Simulation summary

formula & case & theory & remark & ⟨v$_{F}$⟩ [×10⁵ m/s] \\
\hline
half-Heusler SnInLi & cell and coordinates from the r²SCAN meta-GGA & r²SCAN+SOC & its Fermi surface is small, so slight doping could change this greatly & 6.44 \\